Simulation summary

aqueous-phase oxidation of SiH2(SiH3)-SiH3 (a model cluster for silicon) by HO2⁻ at the Si-Si bond, with 2 extra water molecules treated explicitly, 1 mol L⁻¹ etchant, oxidation via a multistep mechanism
functional: ωB97M-V/SMD//B3LYP-D4
remark: this method missed its lab check; the vibrations don't confirm a saddle
ΔG of TS1 for Si-O bond formation at 25 °C with respect to the separate reactants: 32.7 kJ/mol